Compound & Symmetry & Method & Result \\
\hline
PdAsO$_{4}$ & C2/c, no. 15 & r2SCAN & heat of formation -0.8 eV atom⁻¹ \\
RbCdPuS$_{3}$ & P2$_{1}$/m, no. 11 & r2SCAN+rVV10 & saturation magnetization 0.34 T \\
SrPdAuIn2 & P4/nmm & r2SCAN & density of states at the Fermi level 0.45 per eV per atom \\
LiCa$_{2}$CoN$_{2}$ & P4$_{2}$/mnm, no. 136 & r2SCAN shifted to the HSE06 gap & computed onset–gap separation (E$_{onset}$ − E$_{gap}$) 0.14 eV; threshold energy for direct absorption of 10 per micrometer 2.35 eV; direct optical absorption coefficient α at λ = 589 nm 0.00 per μm; limiting efficiency of a 0.5-micrometre-thick solar cell based on the direct absorption spectrum 15.5 % \\
Pt2PdSb & P4/mmm & r2SCAN & bulk elastic modulus 192 GPa \\
Ti$_{4}$Mo$_{2}$C$_{3}$As$_{3}$ & C2/c, no. 15 & r2SCAN & heat of formation -0.8 eV atom⁻¹ \\
BaRh$_{2}$Ge$_{2}$ & Fddd, no. 70 & r2SCAN & interband part of Im ε(ω) at a photon energy of 0.5 eV 50; interband part of Im ε(ω) at a photon energy of 0.75 eV 38; interband part of Im ε(ω) at a photon energy of 1 eV 18; interband part of Im ε(ω) at a photon energy of 1.25 eV 18; interband part of Im ε(ω) at a photon energy of 1.5 eV 13; interband part of Im ε(ω) at a photon energy of 2 eV 12 \\
Hf3CN2 & P-3m1 & r2SCAN & average Bader charge of Hf 2.06 e; average Bader charge of C -2.23 e; average Bader charge of N -1.98 e \\
CaMg$_{3}$Ge$_{2}$ & C2/m, no. 12 & r2SCAN & principal EFG component V$_{zz}$ at the Ca site 2.57 ×10²¹ V/m²; calcium electric field gradient (EFG) asymmetry parameter 0.14; absolute value of eQV_zz/h at the calcium nucleus 2.54 MHz; Ca NQR frequency ν$_{NQR}$ (highest line) 0.543 MHz \\
Zr$_{5}$Ge$_{2}$As & I4/mcm, no. 140 & r2SCAN & heat of formation -0.9 eV atom⁻¹ \\
Mn$_{3}$VS$_{6}$ & R3, no. 146 & r2SCAN & distance between the nearest vanadium and sulfur atoms 2.37 angstrom; distance between the nearest manganese and sulfur atoms 2.42 angstrom \\
AgHg$_{2}$PO$_{4}$ & Pbam, no. 55 & r2SCAN & c-axis hole effective mass 0.45 m_0; hole effective mass along [010] 0.76 m_0; effective mass of holes in the a direction 0.95 m_0 \\